First-principles data

Q: What does TASK give for MgAs2Cl2 (P-3m1)?
A: The calculated difference between the minimum direct gap and the fundamental gap with the TASK functional is 0.38 eV.

Q: What does r²SCAN+rVV10 give for KPbBi (Pnma)?
A: The volumetric mass density is 6.42 g cm⁻³, the energy relative to competing phases is 61 meV/atom and the atomisation energy per atom is 2.49 eV atom⁻¹.

Task: estimate the r2SCAN meta-GGA result for the (012) ordered Mg0.5Zn0.5Cl2 surface (P21/c).
Answer: specific surface energy 0.14 J m-2

Task: estimate the HSEsol result for AgAu4I5 (C2221).
Answer: static dielectric constant 6.2

Q: What does DFT (PBEsol) give for the (20-1) Ga3 Si1 Ti1 V11 surface (Cm)?
A: The specific surface energy is 2.48 J m-2.

Q: What does r2SCAN meta-GGA give for the (111) D4 AgSbTe2 surface (remark: perhaps lowered by a distortion)?
A: The specific surface energy is 0.27 J m-2.

Q: What does DD-r²SCANH with spin-orbit coupling give for O13 Pt4 Y4 (Imm2)?
A: The calculated band gap is 1.35 eV.

Task: estimate the r²SCAN+rVV10 result for Te8S (C2).
Answer: volumetric mass density 5.82 g cm⁻³, energy relative to competing phases 22 meV/atom and atomisation energy per atom 2.55 eV atom⁻¹